Calculated properties

[GGA-PBE] rhombohedral AgCuF6 (R-3, No. 148): cell volume per atom = 14.1 A^3/atom